Simulation summary

A surface Hf atom (bonded to 6 O, and to N of the adsorbate; 0.8 Å below the adsorbate-free surface's top heavy atom) beside the adsorbed product of the step SiH2(NEt2)2 → SiH2(NEt2)* + NEt2* on bare monoclinic HfO2(-111) (coverage 0.76 per nm²) was studied in HSE06 ΔSCF on r2SCAN+rVV10 geometries (remark: its lab check passed, but had no case like this; the product may have lower forms; less sure for a transition metal in a compound), where its Hf 4f7/2 core-level shift with respect to the substrate line equals -0.34 eV.